Calculated properties

crystal & symmetry & case & method & remark & surface energy [J m-2] & lab value \\
\hline
Mg3SSe2 (11-20) surface & P3m1, trigonal & slab thickness = 6.2 Å & MACE-MPA-0+D3(BJ) (machine-learned potential) & - & 0.68 & - \\
SnSiO4 & Cmmm & (010) surface, 13.0 Å film & LDA & doubtful: it includes the strain energy of another functional's geometry & 1.48 & - \\
orthorhombic NiGe (100) surface & Pnma, orthorhombic & slab thickness = 10.6 Å & PBEsol & - & 2.03 & - \\
anticotunnite Na2S (010) surface & - & slab thickness = 10.8 Å & PET-OMAD-S (machine-learned potential) & - & 0.47 & - \\
Al3Rh2Ir (001) surface & C2/m, monoclinic & slab thickness = 19.0 Å & PBE & doubtful: it includes the strain energy of another functional's geometry & 1.84 & - \\
Al (001) surface & Fm-3m, cubic & slab thickness = 8.1 Å & r2SCAN & - & 1.14 & Al (fcc, Fm-3m): mean surface energy 1.1 J/m² \\
Pb2O3 & Cmcm & (010) surface, 16.6 Å film & PBEsol & - & 0.33 & - \\
Sb3In2 & P-3m1 & (10-11) surface, 7.1 Å film & PET-OMAD-S (machine-learned potential) & - & 0.38 & - \\
AlB2N2P (100) surface & Imm2, orthorhombic & slab thickness = 6.7 Å & MACE-MPA-0 (machine-learned potential) & - & 0.76 & - \\
RhCo2Pt3 & P4/mmm & (101) surface, 7.9 Å film & PET-OMat-S (machine-learned potential) & - & 2.15 & - \\
GaSc2N3 (10-10) surface & P-3m1, trigonal & slab thickness = 8.2 Å & PBE & - & 2.55 & - \\
Al3GaInAs5 (11-20) surface & R3m, rhombohedral & slab thickness = 6.2 Å & PW91 & doubtful: it includes the strain energy of another functional's geometry & 0.67 & - \\
BiInAg (100) surface & Imm2, orthorhombic & slab thickness = 6.4 Å & r2SCAN & doubtful: it includes the strain energy of another functional's geometry & 0.28 & - \\
ZnHgMg2O4 (010) surface & Amm2, orthorhombic & slab thickness = 15.9 Å & r2SCAN+rVV10 & - & 0.90 & - \\
ordered Sn0.5Ge0.5O2 (001) surface & P-421m, tetragonal & slab thickness = 6.1 Å & PBE+D3(BJ) & doubtful: it includes the strain energy of another functional's geometry & 1.22 & - \\
Hg2CdTe3 (010) surface & Imm2, orthorhombic & slab thickness = 20.8 Å & PBEsol & doubtful: the reference from which the result counts may be unsound & 0.18 & - \\
In3NPAs & Cm & (010) surface, 8.1 Å film & PBE & - & 0.51 & - \\
CuAl2 (001) surface & P2/m, monoclinic & slab thickness = 6.5 Å & LDA & doubtful: it includes the strain energy of another functional's geometry & 1.18 & - \\
epsilon-FeSi & P213 & (001) surface, 11.1 Å film & PBEsol & doubtful & 2.58 & - \\
WCoP (001) surface & Pnma, orthorhombic & slab thickness = 10.1 Å & r2SCAN+SOC & doubtful: it includes the strain energy of another functional's geometry & 2.55 & - \\
In3PAsSb (11-20) surface & P3m1, trigonal & slab thickness = 8.9 Å & PET-MAD-S 1.6+D3(BJ) (machine-learned potential) & - & 0.63 & - \\
ordered W0.75Mo0.25Si2 (010) surface & Immm, orthorhombic & slab thickness = 11.8 Å & r2SCAN & doubtful: it includes the strain energy of another functional's geometry & 2.59 & - \\
PdIrSi2 (010) surface & Pmn21, orthorhombic & slab thickness = 10.8 Å & r2SCAN+rVV10 & doubtful: it includes the strain energy of another functional's geometry & 2.61 & - \\
α-ZrSi & Pnma & (010) surface, 7.5 Å film & PET-OMAD-S (machine-learned potential) & - & 1.98 & - \\
MnP-type PdGe & Pnma & (010) surface, 3.6 Å film & LDA & doubtful: it includes the strain energy of another functional's geometry & 1.26 & - \\
Ru3NbTa2 (110) surface & P4/mmm, tetragonal & slab thickness = 6.4 Å & PET-OMat-S (machine-learned potential) & - & 2.27 & - \\
SnFeRu2 (110) surface & Fm-3m, cubic & slab thickness = 8.7 Å & PBE & doubtful: it includes the strain energy of another functional's geometry & 1.73 & - \\
wurtzite MgTe & P63mc & (10-10) surface, 4.0 Å film & WC & doubtful: it includes the strain energy of another functional's geometry & 0.29 & - \\
TiZrN (010) surface & Cmmm, orthorhombic & slab thickness = 3.8 Å & PBE & - & 2.31 & - \\
β-TaNO (001) surface & - & slab thickness = 7.7 Å & PBEsol & - & 1.87 & - \\
Sr2HfSnO6 & I4/m & (100) surface, 8.5 Å film & LDA & - & 1.47 & - \\
AgCuIn4 & I422 & (100) surface, 13.8 Å film & r2SCAN & doubtful: it includes the strain energy of another functional's geometry & 0.59 & - \\